Calculated properties

rev-vdW-DF2//r2SCAN+rVV10 run on partially Br-exchanged GaN(10-10) (4.1 OH per nm² replaced by Br), originally with one OH on each top Ga and one H on each top N, reaction OH(surface) + HBr(g) → Br(surface) + H2O(g), 0.99 nm² cell (remark: not checked against measurements) finished: mean reaction energy (from zero up to this coverage) = -0.51 eV, mean reaction energy (from 2.0 per nm² up to this coverage) = -0.41 eV
rev-vdW-DF2//r2SCAN+rVV10 run on rhodium (100) surface, bare before adsorption, with 0.9 × 10¹⁴ S atoms/cm² adsorbed, reaction H2S(g) → S(surface) + H2(g), 1.15 nm² cell (remark: r2SCAN+rVV10 missed its lab check) finished: mean reaction energy (from zero up to this coverage) = -2.91 eV
(RPA+rSE)@PBEsol//r2SCAN+rVV10 run on F-modified m-ZrO2(001) with 7.5 nm⁻² bridge-bonded F, after 2:1 F-for-O substitution of 2.8 O nm⁻², reaction O(surface) + 2 HF(g) → 2 F(surface) + H2O(g), 1.07 nm² cell (remark: not checked against measurements; a rebuilt layer, which a real surface needn't reach; rSE may overbind here) finished: mean reaction energy (from zero up to this coverage) = -1.84 eV
rev-vdW-DF2//r2SCAN+rVV10 run on W(110), with half a layer of O in threefold hollows (2×1), after adsorbing 10.6 F per nm², reaction F(g) → F(surface), 1.13 nm² cell (remark: r2SCAN+rVV10 missed its lab check; a rebuilt layer, which a real surface needn't reach) finished: mean reaction energy (from zero up to this coverage) = -4.67 eV
RPBE//r2SCAN+rVV10 run on molybdenum (211) surface, bare before adsorption, with 16.5 × 10¹⁴ Br atoms/cm² adsorbed, reaction 1/2 Br2(g) → Br(surface), 0.97 nm² cell (remark: r2SCAN+rVV10 missed its lab check; a rebuilt layer, which a real surface needn't reach; r2SCAN+rVV10's magnetism here may be an artefact) finished: mean reaction energy (from zero up to this coverage) = -1.04 eV, mean reaction energy (from 12.4 per nm² up to this coverage) = 0.06 eV
r2SCAN+rVV10 run on tetragonal SrTiO3(001) in a reconstructed, hydroxylated SrO-terminated form with OH shared between two Sr and lattice OH, after Br substitution of 5.0 OH nm⁻², reaction OH(surface) + HBr(g) → Br(surface) + H2O(g), 1.21 nm² cell (remark: not checked against measurements; a rebuilt layer, which a real surface needn't reach) finished: mean reaction energy (from zero up to this coverage) = -0.86 eV, mean reaction energy (from 3.3 per nm² up to this coverage) = -0.45 eV
r2SCAN+rVV10 run on rearranged, otherwise bare β-Si3N4(0001) slab with Cl adatoms at an areal density of 4.0 nm⁻², reaction Cl(g) → Cl(surface), 1.50 nm² cell (remark: not checked against measurements; a rebuilt layer, which a real surface needn't reach; its edge-sharing tetrahedra may be unusually reactive) finished: mean reaction energy (from zero up to this coverage) = -3.83 eV
HSE06//r2SCAN+rVV10 run on initially bare WO3(001) (monoclinic phase), 5.5 O/nm² exchanged, 2 F in for every O out, reaction O(surface) + F2(g) → 2 F(surface) + 1/2 O2(g), 1.08 nm² cell (remark: not checked against measurements; a rebuilt layer, which a real surface needn't reach) finished: mean reaction energy (from zero up to this coverage) = -3.61 eV